DFT results

compound, case, functional, length of the newly formed Fe-O bond in the product [Å]
monoclinic HfO₂(1̄11) with hydroxyl coverages of 2.3 OH/nm² (terminal) and 2.3 OH/nm² (bridging), "reaction O-H* + FeCp2 → O-Fe(C5H5)* + CpH (first ligand exchange), A = 1.31 nm² per surface cell", r2SCAN+rVV10, 1.86